Calculated properties

| Formula | Theory | Electronic part of the relative permittivity (εel) | Lowest optical phonon frequency [cm⁻¹] | Maximum phonon frequency ω_max at Γ (with NAC) [cm⁻¹] | Combined spectral width of the hyperbolic regions [cm⁻¹] |
|---|---|---|---|---|---|
| 3R-InCuO2 | DFT (r2SCAN) | 4.99 | 128 | 715 | 225 |